## C4H6Se (C2/c)
HSE06+D3(BJ) results
remark: without LO-TO splitting
highest zone-center phonon: 3168 cm-1

## rhombohedral Cd₂HgS₄Zn (R3m)
MACE-MPA-0 (machine-learned potential) results
remark: without LO-TO splitting
highest zone-center phonon: 293 cm-1

## tetragonal Ir₂MnPdSn₂Ti₂ (P4̄m2)
PET-OMat-S (machine-learned potential) results
remark: without LO-TO splitting
highest zone-center phonon: 256 cm-1

## C10H16N4O4 (P21/c), at 1 GPa
HSE06+D3(BJ) results
remark: without LO-TO splitting
highest zone-center phonon: 3277 cm-1

## monoclinic Cl₆InSc (C2)
PET-OMat-S+D3(BJ) (machine-learned potential) results
remark: without LO-TO splitting
highest zone-center phonon: 313 cm-1

## MgHf3C (Pm-3m)
PET-MAD-S 1.6 (machine-learned potential) results
remark: without LO-TO splitting
highest zone-center phonon: 533 cm-1

## rhombohedral NaSScSe (R3m)
GGA-PBEsol results
remark: without LO-TO splitting
highest zone-center phonon: 317 cm-1

## orthorhombic C₅H₁₀CdN₄O₄S₂ (P2₁2₁2₁), 2 GPa
r2SCAN+D3(BJ) results
remark: without LO-TO splitting
highest zone-center phonon: 3576 cm-1

## Hf3Mn4Al (R-3m)
GGA-PBEsol results
remark: without LO-TO splitting
highest zone-center phonon: 296 cm-1

## tetragonal Cu₉InSn₂ (P4/mmm)
PET-OMat-S (machine-learned potential) results
remark: without LO-TO splitting
highest zone-center phonon: 194 cm-1

## triclinic C₅H₃ClN₂O₂ (P1)
r2SCAN+D3(BJ) results
remark: without LO-TO splitting
highest zone-center phonon: 3214 cm-1

## monoclinic MoNbV₈ (C2/m)
MACE-MPA-0 (machine-learned potential) results
remark: without LO-TO splitting
highest zone-center phonon: 262 cm-1

## monoclinic C₃H₅ClN₂Se (P2₁/c)
rVV10 results
remark: without LO-TO splitting
highest zone-center phonon: 3212 cm-1

## CaBi2TiO6 (R3)
SevenNet-l3i5 (machine-learned potential) results
remark: without LO-TO splitting
highest zone-center phonon: 624 cm-1

## Ba2CN2H2 (P-3m1)
GGA-PBEsol results
remark: without LO-TO splitting
highest zone-center phonon: 2053 cm-1

## niccolite (nickel arsenide), biaxial ε_∥ = -1.5%, (101̄0) plane
PET-OMat-S (machine-learned potential) results
remark: without LO-TO splitting
highest zone-center phonon: 291 cm-1